Task: estimate the r2SCAN+rVV10 shifted to the HSE06 gap result for C12H13N3O5 (P-1).
Answer: static refractive index n(0) 1.79, optical dielectric constant 3.22, 589 nm refractive index 1.85, Δn (long-wavelength limit) 0.488, double refraction for 589 nm light 0.572 and Abbe's number 18